1. BiTeI (P3m1): MS1 computed bandgap 1.32 eV [measured: band gap = 0.38 eV]
2. Sr$_{2}$Ca$_{2}$Bi$_{2}$S (I4/mmm), -1.5% uniaxial strain along [001]: DFT (PBEsol) E(ε) − E(0) 1.981 meV per atom, uniaxial normal stress (compression negative) -1.310 GPa
3. InGaTlSb$_{3}$ (Cc): PET-MAD-S 1.6 (machine-learned potential) bulk modulus B 43 GPa
4. Ta$_{6}$Te$_{3}$S (Amm2), -3% uniaxial strain along [010]: MGGAC computed bandgap 0.00 eV
5. BaSrO4 (Cmmm), -1% biaxial strain in the (100) plane: BEEF-vdW V/N 15.9 Å3/atom
6. InGa$_{2}$Al$_{2}$P$_{5}$ (Cm): DFT (PBEsol) formation enthalpy -0.43 eV atom⁻¹
7. TiTaWMo (Pm): DFT (PBEsol) V/N 16.0 Å3/atom
8. AgCu (P4/nmm): r2SCAN meta-GGA bulk modulus B 124 GPa